InP (F-43m) with Mg on 3.12% of the In sites (6.1×10²⁰ cm⁻³), periodic array of neutral dopants, at the undoped r2SCAN+rVV10 lattice, no spin-orbit coupling
functional: HSE06 on r2SCAN geometries
remark: this method missed its lab check
calculated ΔE_g on doping (host-like band edges): 0.030 eV

diamond-structure Ge (Fd-3m) in which Te replaces 0.781% of the atoms (N_Te = 3.4×10²⁰ cm⁻³), regularly spaced neutral dopants, constrained to the pristine r2SCAN cell, no SO coupling, CBM assigned to the L point
functional: TASK on r2SCAN geometries
remark: the same calculation in HSE06 missed its lab check; the band edge that is followed isn't the host's outermost in this method; its carriers are neither clearly free nor bound
calculated ΔE_g on doping (host-like band edges): -0.031 eV

P-doped 2H-MoS₂ (P63/mmc) with 1% of S sites substituted (3.7×10²⁰ cm⁻³), bulk layered material, ordered neutral dopants, lattice constants fixed at pristine r2SCAN+rVV10 values, SOC neglected
functional: LAK on r2SCAN+rVV10 geometries
remark: the same calculation in HSE06 missed its lab check
calculated ΔE_g on doping (host-like band edges): -0.038 eV

3C-SiC (F-43m) with P on 3.7% of the Si sites (1.8×10²¹ cm⁻³), periodic array of neutral dopants, at the undoped r2SCAN lattice, no spin-orbit coupling
functional: LAK on r2SCAN geometries
remark: the same calculation in HSE06 missed its lab check
calculated ΔE_g on doping (host-like band edges): -0.066 eV

Hf-doped InGaZnO₄ (R3m, 6.25% of Zn sites, 7.7×10²⁰ cm⁻³), crystalline, separate Ga and Zn layers, periodic dopants (q = 0), undoped r2SCAN cell, w/o SOC
functional: r2SCAN
remark: the same calculation in HSE06 missed its lab check
calculated ΔE_g on doping (host-like band edges): 0.035 eV

Tl-substituted InGaZnO₄ (R3m, 11.1% of the Ga sublattice, 1.4×10²¹ cm⁻³), crystalline, separate Ga and Zn layers, periodic dopants (q = 0), undoped r2SCAN cell, w/o SOC
functional: r2SCAN
remark: the same calculation in HSE06 missed its lab check
calculated ΔE_g on doping (host-like band edges): -0.191 eV

InGaZnO4 (R3m) with La on 25% of the In sites (3.1×10²¹ cm⁻³), crystal with Ga and Zn in separate layers, periodic array of neutral dopants, at the undoped r2SCAN lattice, no spin-orbit coupling
functional: r2SCAN
remark: the same calculation in HSE06 missed its lab check
calculated ΔE_g on doping (host-like band edges): 0.326 eV

P42/mnm phase of SnO₂ containing 1.7×10²¹ cerium atoms per cm³ in place of 6.25% of its tin atoms, neutral dopants arranged periodically, fixed undoped r2SCAN cell, without spin-orbit interaction
functional: r2SCAN
remark: the same calculation in HSE06 missed its lab check
calculated ΔE_g on doping (host-like band edges): 0.387 eV

Ia-3 phase of In₂O₃ with thallium incorporated at 3.12% of its indium sites (9.5×10²⁰ dopants per cm³), periodically repeated neutral dopants, site with 6 O neighbors and point symmetry 2, r2SCAN lattice constants of the pristine host, no SOC
functional: r2SCAN
remark: the same calculation in HSE06 missed its lab check; another form is close in energy, and other methods may prefer it; other states lie between the host-like edges
calculated ΔE_g on doping (host-like band edges): -0.075 eV

InGaZnO4 (R3m) with Al on 4% of the In sites (4.9×10²⁰ cm⁻³), crystal with Ga and Zn in separate layers, periodic array of neutral dopants, at the undoped r2SCAN lattice, no spin-orbit coupling
functional: LAK on r2SCAN geometries
remark: the same calculation in HSE06 missed its lab check
calculated ΔE_g on doping (host-like band edges): 0.002 eV

substitutionally doped 2H-WSe₂ (P63/mmc, As on Se, site fraction 6.25%, N_As = 2.0×10²¹ cm⁻³), bulk layered material, ordered neutral dopants, lattice constants fixed at pristine r2SCAN+rVV10 values, SOC neglected
functional: r2SCAN on r2SCAN+rVV10 geometries
remark: the same calculation in HSE06 missed its lab check
calculated ΔE_g on doping (host-like band edges): -0.152 eV

InGaZnO4 (R3m) with Ce on 11.1% of the Ga sites (1.4×10²¹ cm⁻³), crystal with Ga and Zn in separate layers, periodic array of neutral dopants, at the undoped r2SCAN lattice, no spin-orbit coupling
functional: r2SCAN
remark: the same calculation in HSE06 missed its lab check; dopant states pin the Fermi level, so the carrier count is an estimate
calculated ΔE_g on doping (host-like band edges): 0.109 eV

InGaZnO4 (R3m) with Si on 4% of the In sites (4.9×10²⁰ cm⁻³), crystal with Ga and Zn in separate layers, periodic array of neutral dopants, at the undoped r2SCAN lattice, no spin-orbit coupling
functional: TASK on r2SCAN geometries
remark: the same calculation in HSE06 missed its lab check
calculated ΔE_g on doping (host-like band edges): -0.063 eV

3C-SiC (F-43m) with B on 0.926% of the Si sites (4.5×10²⁰ cm⁻³), periodic array of neutral dopants, at the undoped r2SCAN lattice, no spin-orbit coupling
functional: LAK on r2SCAN geometries
remark: the same calculation in HSE06 missed its lab check
calculated ΔE_g on doping (host-like band edges): -0.034 eV

GaAs (F-43m) with a substitutional boron concentration of 1.4×10²¹ cm⁻³ (6.25% of the gallium sublattice), neutral dopants arranged periodically, fixed undoped r2SCAN cell, without spin-orbit interaction
functional: r2SCAN
remark: the same calculation in HSE06 missed its lab check
calculated ΔE_g on doping (host-like band edges): -0.151 eV

Al-substituted 3C-SiC (F-43m) at a doping level of 1.8×10²¹ atoms/cm³ (3.7% of Si lattice positions), neutral dopants arranged periodically, fixed undoped r2SCAN cell, without spin-orbit interaction
functional: TASK on r2SCAN geometries
remark: the same calculation in HSE06 missed its lab check
calculated ΔE_g on doping (host-like band edges): -0.042 eV